Calculated properties

dielectric-dependent r²SCAN hybrid on r²SCAN geometries predicts that P on C's site at the C core of the basal 90° Shockley partial in SiC (P63mc) (4H polytype, Burgers vector 1/3⟨1-100⟩, line along ⟨11-20⟩, glide plane (0001), core structure: glide set, with the single-period reconstruction, one defect per 12.3 Å of line) (remark: the same calculation in r2SCAN missed its lab check in Si; the clean core has a lower form, which was corrected for; the core shifts or is rebuilt, so it depends on the defects' spacing) has a defect–dislocation interaction energy at defect charge q = +1, with attraction counted as positive of 1.79 eV. HSE06 on r²SCAN geometries gives interstitial Zn at the full screw dislocation core in Si (Fd-3m, no. 227) (Burgers vector 1/2⟨110⟩, line along ⟨110⟩, core structure: glide set, reconstructed with a double period, one defect per 15.4 Å of line) (remark: the same calculation in r2SCAN missed its lab check; the clean core has a lower form, which was corrected for) a dislocation binding energy with the Fermi level at the middle of the band gap, positive if attractive, defect charge +1 in the bulk and 0 at the dislocation core of 1.42 eV, a defect–dislocation interaction energy at defect charge q = +2, with attraction counted as positive of 0.97 eV, a defect–dislocation interaction energy at defect charge q = +1, with attraction counted as positive of 1.14 eV and a defect–dislocation interaction energy at defect charge q = 0, with attraction counted as positive of 1.59 eV. HSE06 on r²SCAN geometries gives S_P at the In core of the 90° Shockley partial dislocation in InP (F-43m, no. 216) (Burgers vector 1/6⟨112⟩, line along ⟨110⟩, glide plane (111), core structure: glide set, with the double-period reconstruction, one defect per 16.7 Å of line) (remark: the same calculation in r2SCAN missed its lab check in Si; includes the potential of a charged line, which depends on the cell) a defect–dislocation interaction energy at defect charge q = +1, with attraction counted as positive of 0.54 eV. HSE06 on r²SCAN geometries gives Mn on Ge's site at the Lomer edge dislocation in Ge (Fd-3m) (Burgers vector 1/2⟨110⟩, line along ⟨110⟩, glide plane (001), core structure: 5/7 ring, one defect per 16.1 Å of line) (remark: the same calculation in r2SCAN missed its lab check in Si; an electronic state is unsure; the crystal between the cell's cores is strongly sheared) a dislocation binding energy for a Fermi level 0.05 eV above the valence band maximum, positive if attractive of 1.21 eV and a dislocation binding energy for a Fermi level 0.14 eV above the valence band maximum, positive if attractive of 1.39 eV. r2SCAN predicts that Cu interstitial at the As-core 30° Shockley partial dislocation in AlAs (F-43m, no. 216) (Burgers vector 1/6⟨112⟩, line along ⟨110⟩, glide plane (111), core structure: glide set, with its core atoms paired along the line, one defect per 16.1 Å of line) (remark: this method missed its lab check in Si; includes the potential of a charged line, which depends on the cell) has a dislocation binding energy with the Fermi level at the middle of the band gap, positive if attractive, defect charge +1 in the bulk and -1 at the dislocation core of 1.34 eV, a defect–dislocation interaction energy at defect charge q = +1, with attraction counted as positive of -0.01 eV and a defect–dislocation interaction energy at defect charge q = -1, with attraction counted as positive of 3.12 eV. r2SCAN gives P on B's site at the B core of the 30° Shockley partial in BP (F-43m) (Burgers vector 1/6⟨112⟩, line along ⟨110⟩, glide plane (111), core structure: glide set, with its core atoms paired along the line, one defect per 12.8 Å of line) (remark: this method missed its lab check in Si) a defect–dislocation interaction energy at defect charge q = 0, with attraction counted as positive of 1.49 eV. r2SCAN gives Si_P substitutional defect at a 90° Shockley partial with P core in GaP (F-43m, no. 216) (Burgers vector 1/6⟨112⟩, line along ⟨110⟩, glide plane (111), core structure: glide set, with the double-period reconstruction, one defect per 15.4 Å of line) (remark: this method missed its lab check in Si; includes the potential of a charged line, which depends on the cell) a defect–dislocation interaction energy at defect charge q = -1, with attraction counted as positive of 1.22 eV. RPBE on PBEsol geometries predicts that Sn on Zr's site at the prismatic ⟨a⟩ edge dislocation in Zr (P63/mmc) (Burgers vector 1/3⟨11-20⟩, line along [0001], glide plane (1-100), one defect per 10.2 Å of line) (remark: the same calculation in r2SCAN missed its lab check in other metals) has an E<sub>b</sub> to the dislocation, positive if attractive of 0.35 eV. r2SCAN gives Sn on Ga's site at the Ga core of the Frank partial of vacancy type in GaAs (F-43m) (Burgers vector 1/3⟨111⟩, line along ⟨110⟩, fault plane (111), lowest core structure found, one defect per 16.0 Å of line) (remark: this method missed its lab check in Si; includes the potential of a charged line, which depends on the cell) a defect–dislocation interaction energy at defect charge q = +1, with attraction counted as positive of 0.40 eV. HSE06 on r²SCAN geometries predicts that F interstitial at the Al-core 30° Shockley partial dislocation in AlP (F-43m, no. 216) (Burgers vector 1/6⟨112⟩, line along ⟨110⟩, glide plane (111), core structure: glide set, with its core atoms paired along the line, one defect per 15.5 Å of line) (remark: the same calculation in r2SCAN missed its lab check in Si; includes the potential of a charged line, which depends on the cell) has a defect–dislocation interaction energy at defect charge q = -1, with attraction counted as positive of 0.19 eV. dielectric-dependent r²SCAN hybrid on r²SCAN geometries predicts that Sn dopant on the C lattice site at the Shockley partial with 90° between its line and Burgers vector in C (Fd-3m, no. 227) (Burgers vector 1/6⟨112⟩, line along ⟨110⟩, glide plane (111), core structure: glide set, with the double-period reconstruction, one defect per 10.1 Å of line) (remark: the same calculation in r2SCAN missed its lab check in Si; the core shifts or is rebuilt, so it depends on the defects' spacing) has a defect–dislocation interaction energy at defect charge q = 0, with attraction counted as positive of 5.00 eV.